DFT results

According to PBEsol, La4PSe2S (No. 139) has a C33 of 197.7 GPa, a C44 of 24.07 GPa, a maximum phonon frequency at Γ (simulation cell) of 244.1 cm-1, an alloy formation enthalpy from the I4/mmm parent compounds La4PSe3 and La4PS3 of 12.28 meV per atom, a polycrystalline Poisson's ratio ν (Hill average) of 0.277 and a polycrystalline longitudinal sound velocity of 4.750 km s⁻¹.